DFT results

[r2SCAN] Y₃Si₂N [P4/mbm, no. 127]: shear modulus μ = 56 GPa, Young's modulus = 142 GPa
[r2SCAN] La₃AlC [Imma, no. 74]: net magnetic moment μ = 0.00 μB per atom
[r²SCAN+rVV10] BaLu₂Hf₄S₁₂ [C2/m, no. 12]: B0 = 29 GPa
[r2SCAN] Co₂GaGe [Fm-3m, no. 225]: net magnetic moment μ = 0.36 μB per atom